Simulation summary

Task: estimate the rev-vdW-DF2 result for atomic S on the W(110) surface (1.8 S atoms/nm², most stable site).
Answer: maximum relaxation distance of any host atom 0.07 angstrom and host-lattice distortion energy E_dist 0.13 eV

Task: estimate the rev-vdW-DF2 result for the transition state for diffusion of F into the Ru(10-10) surface (1.4 F atoms/nm², between its most stable site up to 2.15 Å deep and that 2.15 to 4.3 Å deep).
Answer: maximum relaxation distance of any host atom 0.64 angstrom and host-lattice distortion energy E_dist 3.41 eV

Q: What does rev-vdW-DF2 give for atomic O on the Si-terminated C49-TiSi2(021) surface (axes a < c < b, the most weakly bound atom of an adsorbed layer of 9.8 O atoms/nm² (8 per cell), with the others left on the surface, most stable site) (remark: the real surface would probably be partly covered by its own adatoms; the layer reconstructs the surface, and other reconstructions may be lower)?
A: The max. host atom displacement (combined effect of all O in the cell) is 1.53 angstrom and the total host strain energy E_strain from all O atoms in the cell is 5.37 eV.

Q: What does rev-vdW-DF2 give for an adsorbed O atom on NiSi(010) with mixed Ni–Si termination (b<a<c axes, O at 1.7 atoms per nm², energetically preferred site)?
A: The maximum relaxation distance of any host atom is 0.34 angstrom and the host-lattice distortion energy E_dist is 0.27 eV.

Q: What does rev-vdW-DF2 give for subsurface interstitial P under the Si-terminated tetragonal WSi2(112) surface (1.2 P atoms/nm², most stable site up to 2.15 Å deep) (remark: a host atom moved far off its site; metastable, as a structure with a displaced host atom lies over 1 eV lower)?
A: The maximum relaxation distance of any host atom is 1.21 angstrom and the host-lattice distortion energy E_dist is 4.88 eV.

Task: estimate the rev-vdW-DF2 result for Cl_ad on the (100) face of Mo (Cl at 1.3 at./nm², strongest binding site).
Answer: maximum relaxation distance of any host atom 0.36 angstrom and host-lattice distortion energy E_dist 0.07 eV

Task: estimate the rev-vdW-DF2 result for atomic O on the Ru/Si-terminated CsCl-type RuSi(110) surface (O coverage 9.6 atoms/nm² (7 per cell), most weakly bound adatom at its most stable site, the rest staying adsorbed) (remark: the layer reconstructs the surface, and other reconstructions may be lower; metastable, as a structure with another adatom moved lies lower).
Answer: max. host atom displacement (combined effect of all O in the cell) 1.36 angstrom and total host strain energy E_strain from all O atoms in the cell 6.06 eV

Task: estimate the rev-vdW-DF2 result for the TS for inward diffusion of S at Ta(110) (between the most favorable on-surface site and the most favorable site in the first 2.15 Å below the surface, 1.6 S atoms/nm²) (remark: the saddle leads to a state with a displaced host atom).
Answer: maximum relaxation distance of any host atom 1.43 angstrom and host-lattice distortion energy E_dist 3.12 eV